{"formula": "hexagonal NbSi2", "sg": "P6222", "case": "C40 structure, in tension along [2-1-10], other stresses relaxed", "xc": "PBEsol", "true stress σ at a tensile strain of 15% [GPa]": 29.2, "true stress σ at a tensile strain of 17.5% [GPa]": 30.2, "true stress σ at a tensile strain of 20% [GPa]": 30.2, "true stress σ at a tensile strain of 22.5% [GPa]": 29.5}